crystal; symmetry; theory; remark; result
Ca2AuO2Cl; R-3m; SevenNet-0 (machine-learned potential); -; "C44 15.11 GPa; VRH Poisson's ratio 0.346; aggregate compressional wave velocity VP 4.390 km/s; shear sound speed (polycrystalline) 2.128 km/s; Debye temperature (elastic) 264.2 K"
cubic GePtRh; F-43m; PBEsol; -; "C44 52.87 GPa; VRH Poisson's ratio 0.353; aggregate compressional wave velocity VP 4.804 km/s; shear sound speed (polycrystalline) 2.290 km/s; Debye temperature (elastic) 306.4 K"
tetragonal BiGaHf2Ni2; I-42d; SevenNet-l3i5 (machine-learned potential); -; "C44 27.51 GPa; VRH Poisson's ratio 0.373; aggregate compressional wave velocity VP 4.018 km/s; shear sound speed (polycrystalline) 1.808 km/s; Debye temperature (elastic) 227.8 K"
trigonal Ba2InZn6; P-3m1; SevenNet-l3i5 (machine-learned potential); -; "C44 15.38 GPa; frequency of the highest optical mode at Γ in the computed cell 129.9 cm-1; VRH Poisson's ratio 0.388; aggregate compressional wave velocity VP 2.812 km/s; shear sound speed (polycrystalline) 1.203 km/s; Debye temperature (elastic) 140.1 K"
tetragonal I2O2Sr2Zn; I4/mmm; MACE-MPA-0+D3(BJ) (machine-learned potential); -; "C44 23.10 GPa; VRH Poisson's ratio 0.196"
tetragonal MgO6RhSr2; I4/m; PBEsol; "not the ground state; doubtful"; "C44 3.83 GPa; VRH Poisson's ratio 0.407"
hexagonal BaBiCu; P-6m2; PET-MAD-S 1.6 (machine-learned potential); -; "C44 24.77 GPa; VRH Poisson's ratio 0.247; aggregate compressional wave velocity VP 3.357 km/s; shear sound speed (polycrystalline) 1.946 km/s; Debye temperature (elastic) 205.2 K"
LaAu2ZnAl; F222; MACE-MPA-0 (machine-learned potential); -; "C44 26.79 GPa; VRH Poisson's ratio 0.408; aggregate compressional wave velocity VP 3.216 km/s; shear sound speed (polycrystalline) 1.267 km/s; Debye temperature (elastic) 154.0 K"